Calculated properties

crystal & case & method & remark & Ec,int from the path's maximum slope, forward direction [MV/cm] & Ec,int from the path's maximum slope, backward direction [MV/cm] \\
\hline
polar orthorhombic HfO2 (space group 29) with cation-site Dy at 6.25% and compensating O vacancies on 1.56% of the O sublattice & no applied stress, one quasirandom Hf30Dy2O63 supercell, single-domain homogeneous reversal, Pbcm-mediated, O crossing from one side of the cation planes to the other & LDA & the same calculation in r2SCAN+rVV10 missed its lab check; real films switch at far lower fields & 19.4 & 18.7 \\
indium-doped wurtzite GaN (33.3% of cation sites) & (0001) thin film, in-plane biaxial strain +3%, one Ga32In16N48 quasirandom supercell, homogeneous ferroelectric switching along the path through the planar h-BN-like configuration & LDA & the same calculation in r2SCAN+rVV10 missed its lab check; real films switch at far lower fields & 30.6 & 30.8 \\